r²SCAN run on Mn₃GaC (space group No. 166), Ga-site Hg, 1 of 7 replaced finished: unit cell dimension a = 5.639 angstrom, c-axis lattice parameter = 6.906 angstrom, mean distance between the dopant and its 12 nearest neighbours = 2.876 angstrom, relative variation of the volume per atom = 1.168 %
r²SCAN run on Cu3Au-type Pt₃Sn, Sn-site Ni, 1 of 8 replaced finished: unit cell dimension a = 4.005 angstrom, mean distance between the dopant and its 12 nearest neighbours = 2.783 angstrom, relative variation of the volume per atom = -1.475 %